{"compound": "Ti5CN4", "space_group": "C2/m", "method": "MS2", "electronic DOS in a window of about ±0.4 eV centered on the Fermi energy [states/eV per atom]": 0.359}
{"compound": "WV3O8", "space_group": "Pmm2", "system": "N on the O site (site 5 of 6), 12.5% N-doped", "method": "PBEsol", "remark": "doubtful: it relaxed to a cell whose proportions differ from the given one's by over 8%", "electronic DOS in a window of about ±0.4 eV centered on the Fermi energy [states/eV per atom]": 0.478, "near-E_F spin polarization [%]": 10.84, "total spin moment m_s of the cell [μB]": 1.182, "largest single-site spin moment (m_max) [μB]": 0.788}
{"compound": "Ag5HgSn2", "space_group": "Pm", "method": "LDA", "electronic DOS in a window of about ±0.4 eV centered on the Fermi energy [states/eV per atom]": 0.266}
{"compound": "TaMoCN", "space_group": "P3m1", "system": "O on the N site (next to 6 Mo), 25% O-doped", "method": "PW91", "electronic DOS in a window of about ±0.4 eV centered on the Fermi energy [states/eV per atom]": 0.402}
{"compound": "TaRuN", "space_group": "P4/nmm", "method": "r2SCAN", "electronic DOS in a window of about ±0.4 eV centered on the Fermi energy [states/eV per atom]": 0.573}
{"compound": "FeRuZnGe", "space_group": "I4/mmm", "method": "r2SCAN", "electronic DOS in a window of about ±0.4 eV centered on the Fermi energy [states/eV per atom]": 0.635, "near-E_F spin polarization [%]": -36.96, "largest single-site spin moment (m_max) [μB]": 2.499}
{"compound": "TiNiCd", "space_group": "P-62m", "system": "Au on the Ni site (next to 3 Cd, 2 Ni and 6 Ti), 11.1% Au-doped", "method": "PBE", "electronic DOS in a window of about ±0.4 eV centered on the Fermi energy [states/eV per atom]": 0.904}
{"compound": "ordered Zr0.5Ti0.5N", "space_group": "C2/m", "system": "Hf on the Zr site (site 2 of 2), 11.1% Hf-doped", "method": "LDA", "electronic DOS in a window of about ±0.4 eV centered on the Fermi energy [states/eV per atom]": 0.405}